Calculated properties

Compound, Symmetry, System, Functional, Remark, Result
gas-phase protolytic ligand exchange between AlH(CH₃)₂ and HN(CH₃)₂ forming Al(N(CH₃)₂)(CH₃)₂ and H₂, -, -, PBE0-D3(BJ)//ωB97X-D3(BJ), the same calculation in ωB97M-V missed its lab check on activation energies, "Δ‡H at 298 K (singlet PES, referenced to separated reactants) -17.4 kJ mol⁻¹"
the gas-phase protolysis BCl3 + HBr → BBrCl2 + HCl, -, -, PBE0-D3(BJ)//ωB97X-D3(BJ), -, reaction enthalpy ΔHr (298 K) 10.8 kJ mol⁻¹
C2/m β-Ga₂O₃ as a free-standing (-201) film of 6 cation layers, -, "O-rich ending with 2 added O per face as peroxide per 45 Å² cell, 2×1, hkl relative to a 12.2 Å × 3.0 Å × 5.8 Å cell", PBEsol on r2SCAN+rVV10 geometries, not checked against measurements, "surface energy σ (mean of both faces, relative to the crystal and free O2 at 0 K) 1.97 J/m^2; energy referenced to the bulk β phase (space group C2/m) and free O₂ molecules at 0 K 460.4 meV per cation; reaction energy per O added to the bare film as a peroxide from O₂ (negative if favourable) 1.483 eV; unsigned vacuum potential jump ΔV_vac between opposite faces 0.00 eV"
zinc-blende GaAs, -, "antisite Ga on the As sublattice neighboring antisite Ga on the As sublattice, charge -1, spin 1/2, about C1 symmetry, nucleus: As with 4 Ga at 2.45 to 2.47 Å, 3.99 Å from the atom with the most spin", HSE06, "sensitive to the k-mesh; rough, as it's sensitive to the k-mesh; the isotropic part lacks core polarization; in a test radical the isotropic part was over 25% off the all-electron value", smallest-magnitude principal value of the ⁷⁵As hyperfine tensor 7.21 MHz; ⁷⁵As hyperfine principal component A2 (ordered by magnitude) 8.25 MHz; ⁷⁵As hyperfine principal component Azz (largest in magnitude) 51.9 MHz
oxygen vacancy near the interface of nitridation-treated SiO₂ on the polar surfaces of 4H-SiC, -, "0.6 Å into the amorphous SiO2 from interface 2, the C face, (000-1), of 4H-SiC against nitrided SiO2, total charge +1, reaction: among the atoms of Si-H-C, a step that breaks C-H and forms C-Si and O-H", r²SCAN, one path at one site in one model; a more direct path may be much lower; not checked against measurements, forward reaction barrier 1.24 eV
the reaction SiHN(C(CH3)(NCH(CH3)2))(CH(CH3)2)* → iPr-amd* + SiH* on Co/Si-terminated CoSi2(110), -, "iPr-amd: N,N'-diisopropylacetamidinate", RPBE//rev-vdW-DF2, not checked against measurements, "surface reaction energy ΔE, each adsorbate in its own cell -0.88 eV"
InGaZnO₄, "P2/m, monoclinic", "Li dopant on a Zn site neighboring a Sn dopant on a Ga site, no cation disorder, net spin moment per supercell 1 μB in charge state +1 and 0 μB in charge state 0", HSE06, -, "generalized coordinate change ΔQ, charge states +1/0 2.85 amu^½ Å; largest shift in atomic position between the relaxed +1 and 0 charge states 0.17 Å"
HI(a) → H(a) + I(a) on the Ru(0001) surface predosed with chlorine to a coverage of 6.9 atoms/nm², -, lateral cell area: 1.02 nm², RPBE//rev-vdW-DF2, any barrier to entering the layer is left out, "apparent activation barrier, referenced to the gas-phase reactant 0.86 eV"
reaction Cu(hfac)* → Cu(CF3C(O)CC(CF3)O)* + H* on Al/Cu-terminated θ-CuAl2(101), -, hfac: hexafluoroacetylacetonate, RPBE//rev-vdW-DF2, "the barrier may be too low, as DFT didn't follow the whole path", forward activation barrier from the adsorbed reactant 1.88 eV
"cleavage of chlorine from surface-bound Al(CH₃)₂Cl, with Al(CH₃)₂ and Cl both staying adsorbed, on NiAl(100) terminated by aluminum", -, -, rev-vdW-DF2, it probably has a faster way to split, "stretched Al-Cl bond length in the TS geometry (bond breaking) 3.12 Å; ν‡ (magnitude of the imaginary frequency, fixed slab) 94 cm^-1; net charge on the adsorbate at the saddle point (Bader partitioning) -1.43 e; zero-point vibrational energy correction to the forward reaction barrier -0.01 eV"
amorphous In-Zn oxide (In:Zn = 1:5), -, "Zn atom (bonded to 4 O; 2.61 Å from the defect) at an O vacancy holding two H (charge 0; as two H on metals; the missing O was bonded to 2 In and 2 Zn; nearest metals Zn at 2.1 Å, Zn at 2.1 Å, In at 2.2 Å, In at 2.8 Å and Zn at 3.2 Å)", r²SCAN, not checked against measurements; a learned potential made the glass; with the core hole its sign may differ, initial-state contribution to the Zn 1s binding energy shift from the average over Zn atoms in the defect-free film -0.52 eV; initial-state Zn 1s core-level shift (CLS) from the same atom's binding energy in the pristine structure -0.19 eV
2H-MoS₂, -, "Re dopant on a Mo site, 2H polytype, at the measured lattice, charge +1, atom: S with 1 Re at 2.38 Å and 2 Mo at 2.40 Å, 2.4 Å from the defect", r2SCAN ΔSCF, "such values missed their lab check, which had only other elements", "binding-energy shift of the S 2p photoemission peak from its position in the defect-free material 0.70 eV; initial-state component of the sulfur 2p XPS chemical shift, referenced to the defect-free host 0.70 eV; core-hole screening component of the sulfur 2p XPS chemical shift vs. the defect-free crystal 0.00 eV"
rhenium-doped 2H-MoS₂ (P63/mmc) at a doping level of 5.8×10²⁰ atoms/cm³ (3.12% Mo-site substitution), -, "bulk layered material, ordered neutral dopants, lattice constants fixed at pristine r2SCAN+rVV10 values, SOC neglected", TASK on r2SCAN+rVV10 geometries, "the same calculation in HSE06 missed its lab check; the mass is rough, as the band is strongly mixed; the sampled k-points may miss some valleys", conduction-electron optical mass m_opt 0.781 m0; unscreened plasma energy ħω_p 1.01 eV
the product complex of the gas-phase ligand exchange SiH(N(CH3)2)3 + Al(CH3)3 → SiH(CH3)(N(CH3)2)2 + Al(N(CH3)2)(CH3)2, -, singlet, ωB97X-D3(BJ), -, Al–N distance (bond formed in the reaction) 1.83 Å; Mayer bond order for the aluminum–nitrogen bond established in the course of the reaction 0.97
gaseous SnH3(CF3), -, name: trihydrido(trifluoromethyl)tin, binary-encounter-Bethe (BEB) theory on G0W0 levels//ωB97X-D3(BJ), this method missed its lab check, peak electron-impact total ionization cross section (TICS) 9.68 Å²
bilayer of GaSe-type Ga2SSe (S-Ga-Ga-Se from the bottom) on HfS2 in AbC AbbA stacking, -, "sites labeled bottom to top, uppercase for anions and lowercase for cations, strained to the same lattice parameter", rev-vdW-DF2 with spin-orbit coupling, not checked against measurements, computed bandgap 0.88 eV
"monolayer AlSe (GaSe type) on monolayer ZrS₂, antiparallel-stacked, AbC AccA", -, "sites labeled bottom to top, uppercase for anions and lowercase for cations, strained to the same lattice parameter", rev-vdW-DF2, not checked against measurements, electrostatic potential difference (vacuum above minus vacuum below) 96.4 mV; interlayer shear frequency ωS in the rigid-layer model 17.5 cm^-1; rigid-layer LBM frequency 36.3 cm^-1
β-Si₃N₄, "P6₃/m, hexagonal", "Mg dopant on a Si site neighboring interstitial H, M_tot = 1 μ_B at q = -2, M_tot = 0 μ_B at q = -3", r²SCAN, one charge is never the lowest (negative U); it has rearranged away from the named sites; the pair isn't bound at some charges; this method missed its lab check, ε(2-/3-) − Ev 3.03 eV; Ec − ε(2-/3-) 1.96 eV
bare HfO₂(-111) slab of the monoclinic polymorph, -, "reaction WF6 → WF5* + F* (dissociative adsorption), lateral cell area of 1.31 nm²", r2SCAN+rVV10, -, "ZPE(TS) − ZPE(adsorbed state) -0.02 eV; zero-point vibrational energy (ZPVE) correction to the TS energy, relative to the separated reactants 0.04 eV; zero-point vibrational energy (ZPVE) correction to the adsorption energy of the reactant before it reacts 0.05 eV; difference in zero-point energy between the product and the separated reactants (product minus reactants) 0.04 eV"
ferroelectric LiNbO3, R3c, Mo on Li's site, HSE06, less sure for a partly filled d or f shell; the host's gap is unsure, Ec − ε(2+/1+) 0.92 eV; Ec − ε(1+/1-) 0.82 eV
unsupported (10-10) nanosheet of 6 cation layers taken from the wurtzite polymorph of ZnO (P6_3mc), -, "1 Mg_Zn in a bare 2×1 cell of 34 Å², dopants in the innermost layers", r2SCAN+rVV10, not checked against measurements, ⟨ECoN⟩ of Mg 4.0; mean distance from Mg to its bonded neighbours 1.958 Å; average Bader charge of Mg 1.66 e; bond-vector change averaged over bonds far from the dopants 0.00 Å
zinc-blende GaP, "F-43m, cubic", "Ru dopant on a Ga site, lowest-energy configuration for each charge state", HSE06, not checked against measurements, "relaxation volume in charge state +1 with the Fermi level at the valence band maximum -3.5 Å3; relaxation volume at charge +1, Fermi level at the bottom of the conduction band -6.8 Å3; formation energy shift per percent of tensile biaxial (001) strain, q = +1, at EF = EV 22 meV/%; ∂E_form/∂ε for [110] uniaxial loading with free lateral relaxation, tensile strain positive, charge +1, Fermi energy at the VBM 11 meV/%"
*CH₃OH → *CH₂OH + *H on Ir(111) predosed with oxygen to 9.7 atoms nm⁻², -, lateral cell area: 1.03 nm², optB88-vdW//rev-vdW-DF2, "the same calculation in rev-vdW-DF2 missed its lab check on clean surfaces' barriers; the layer rearranges into a higher form than its reference, and a lower one may exist; the barrier may be too high, as the path starts above the reactants' lowest state; the search may have missed a lower arrangement of the layer", "forward activation barrier from the adsorbed reactant 1.40 eV; reverse barrier height, Eb,rev, from products at infinite separation on the surface 0.66 eV"
HfZrO4, Pc, "N on O's site next to Ta on Hf's site, an ordered alloy, in its lowest form at each charge", HSE06, not checked against measurements, "relaxation volume in charge state 0 -1.8 Å3; rate of change of formation energy with (001) in-plane biaxial tensile strain at charge 0 40 meV/%; dE_f/dε (uniaxial stress ∥ [100], tensile ε > 0, q = 0) 9 meV/%"